Task: estimate the LAK on r2SCAN geometries result for a Zn atom (bonded to 4 O; 3.58 Å from the defect) at interstitial H (charge -1; as a hydroxyl; nearest metals Zn at 2.5 Å, Zn at 2.5 Å, Zn at 2.8 Å, Zn at 2.9 Å and Ga at 3.0 Å) in amorphous gallium zinc oxide with an atomic Ga:Zn ratio of 1:5 (remark: such values missed their lab check; a learned potential made the glass; metals trap two of the electrons, and in HSE06 such forms are almost never as stable as charge +1; includes a lasting rearrangement of the glass; the sign means little, as η is near 1).
Answer: ⁶⁷Zn quadrupole coupling constant (C_Q) 14.8 MHz

Task: estimate the DFT (r2SCAN) result for a Zn atom (bonded to 4 O; 2.46 Å from the defect) at interstitial H (charge -1; as a hydroxyl; nearest metals Zn at 2.5 Å, Ga at 2.5 Å, Zn at 2.6 Å, Ga at 2.7 Å and Zn at 2.8 Å) in amorphous gallium zinc oxide with an atomic Ga:Zn ratio of 1:2 (remark: such values missed their lab check; a learned potential made the glass; it may ionize in a larger cell; metals trap two of the electrons, and in HSE06 such forms are almost never as stable as charge +1).
Answer: ⁶⁷Zn quadrupole coupling constant (C_Q) -18.8 MHz and asymmetry parameter of the nuclear quadrupole interaction 0.56

Q: What does LAK on r2SCAN geometries give for a Zn atom (bonded to 4 O; 2.69 Å from the defect) at interstitial H (charge -1; as H on metal; nearest metals Zn at 1.7 Å, Zn at 1.8 Å, Zn at 2.3 Å, Zn at 2.4 Å and Zn at 2.7 Å) in amorphous gallium zinc oxide with an atomic Ga:Zn ratio of 1:1 (remark: such values missed their lab check; a learned potential made the glass; usually not the lowest form at this charge; includes a lasting rearrangement of the glass)?
A: The ⁶⁷Zn quadrupole coupling constant (C_Q) is 13.8 MHz.

Q: What does HSE06 on r2SCAN geometries give for a Zn atom (bonded to 4 O; 2.82 Å from the defect) at an O vacancy with one H 2.3 Å away (charge -1; as H on metal; the missing O was bonded to 1 In and 4 Zn; the metals nearest to the vacant site are Zn at 1.5 Å, Zn at 1.7 Å, Zn at 2.0 Å, Zn at 2.4 Å and In at 2.4 Å) in amorphous In-Zn oxide (In:Zn = 1:5) (remark: such values missed their lab check; a learned potential made the glass; it may ionize in a larger cell; metals trap two of the electrons, and in HSE06 such forms are almost never as stable as charge +1)?
A: The ⁶⁷Zn quadrupole coupling constant (C_Q) is -9.6 MHz.